Simulation summary

Q: What does DFT (r2SCAN) give for Cd5HgS4Se2 (P3m1)?
A: The a-axis lattice constant is 4.227 angstrom and the lattice constant c is 20.65 angstrom.

Task: estimate the BEEF-vdW result for a neutral H interstitial in Fe13Ga9 (C2/m) (44-atom cell, Fe-rich) (remark: doubtful: it includes the strain energy of another functional's geometry).
Answer: E_f 0.70 eV

Q: What does hybrid DFT (HSE06) give for neutral Cᵢ in Ta₂VMoC₂ (P3m1) (calculated in a cell of 24 atoms)?
A: The D(E) averaged from about 0.4 eV below to about 0.4 eV above E_F is 0.340 states/eV per atom.

Task: estimate the DFT (PBEsol) result for Ba₂HgO₂Br₂ (C2/m) (remark: doubtful).
Answer: hole effective mass m_h* harmonically averaged over directions 2.728 m0

Q: What does MN12-SX give for LaSiO₃F (P6̄2m)?
A: The calculated band gap E_g is 5.22 eV.

Q: What does DFT (PBEsol) give for a neutral Ge-on-Sn antisite (site 2 of 3) in SnGeSe2 (P3m1) (36-atom cell, from the pure elements)?
A: The E_f is 0.45 eV.

Task: estimate the PET-OMat-S (machine-learned potential) result for Ti2Mo2Rh (I4/mmm) (remark: without LO-TO splitting).
Answer: highest phonon wavenumber at q = 0 (without LO–TO splitting) 309 cm^-1

Task: estimate the hybrid DFT (HSE06) result for neutral V_Ni in NiCu₂Si (I4̄m2) (32-atom simulation cell, with respect to the elemental phases) (remark: doubtful: it includes the strain energy of another functional's geometry).
Answer: E_f 1.06 eV

Q: What does DFT (r2SCAN) give for neutral V_Sn (site 3 of 3) in SrNb₆Sn₆ (P6/mmm) (calculated in a cell of 26 atoms)?
A: The average outward relaxation of the first-neighbor shell around the defect is -0.021 angstrom and the largest displacement magnitude among host-lattice atoms is 0.345 angstrom.

Q: What does DFT-LDA give for TaWMo3 (I4mm)?
A: The D(E) averaged from about 0.4 eV below to about 0.4 eV above E_F is 0.459 states/eV per atom.

Q: What does r2SCAN+rVV10 give for neutral Teᵢ in CuHgInTe₃ (Cm) (calculated in a cell of 36 atoms)?
A: The calculated E_LUMO − E_HOMO is 0.158 eV.

Task: estimate the DFT (r2SCAN) result for neutral Co_Ti (site 2 of 2) in Ti₂Co₂Ni₂GaAl (P4̄m2) (calculated in a cell of 32 atoms) (remark: doubtful).
Answer: net spin magnetisation per cell 16.21 μB

Q: What does DFT-LDA give for ordered Sn₁.₅Si₀.₅S₃ (R3)?
A: The formation energy is -0.60 eV per atom.

Task: estimate the HSE06+D3(BJ) result for P substituting for S (site 2 of 4) in Nb2MoVS8 (P-6m2) (1 in 24) (remark: doubtful).
Answer: net spin magnetisation per cell 8.806 μB

Q: What does mBEEF give for In₃TeSeS₂ (P1̄)?
A: The calculated band gap E_g is 0.00 eV.

Q: What does v2-sregTM give for CaRuFeP₂ (I4̄m2)?
A: The D(E) averaged from about 0.4 eV below to about 0.4 eV above E_F is 0.411 states/eV per atom.

Q: What does hybrid DFT (HSE06) give for the (010) surface of GaAlNSb (Cc) (11.2 Å film)?
A: The mean NN distance is 2.078 angstrom, the distance between the top and bottom atomic planes of the slab is 10.33 angstrom and the shortest interatomic contact is 1.818 angstrom.

Task: estimate the optPBE-vdW result for Y₃Al (1 1 1) (Pm3̄m) (10.9 Å thick layer) (remark: doubtful: it includes the strain energy of another functional's geometry).
Answer: specific surface energy 1.09 J/m^2

Q: What does MS-PBEl give for a (111)-oriented slab of Ir₆Al₂B (thickness t ≈ 9 Å (ordered-cell indices), In substitution at the outermost Al sites)?
A: The work function Φ is 5.05 eV.

Task: estimate the rev-vdW-DF2 result for neutral Cᵢ in TaNi₄Cu (F4̄3m) (calculated in a cell of 24 atoms).
Answer: D(E) averaged from about 0.4 eV below to about 0.4 eV above E_F 0.676 states/eV per atom

Q: What does r2SCAN+D3(BJ) give for a two-dimensional crystal of VOF₃ (Cmc2₁) (2L)?
A: The VBM depth below vacuum is 10.33 eV.

Q: What does hybrid DFT (HSE06) give for Ga_Au in CuAuSn (I4/mmm) (1 in every 10 substituted)?
A: The D(E) averaged from about 0.4 eV below to about 0.4 eV above E_F is 0.264 states/eV per atom.

Task: estimate the r2SCAN+rVV10 result for Fe substituting for Ga (next to 4 N) in Ga5AlN4P2 (R3) (1 in 10).
Answer: calculated widest band gap in the vicinity of the Fermi level 0.546 eV and calculated E_LUMO − E_HOMO 0.546 eV

Task: estimate the DFT (r2SCAN) result for neutral Si_B in YFe₂BSi (I4mm) (calculated in a cell of 25 atoms).
Answer: average outward relaxation of the first-neighbor shell around the defect 0.170 angstrom and largest displacement magnitude among host-lattice atoms 0.171 angstrom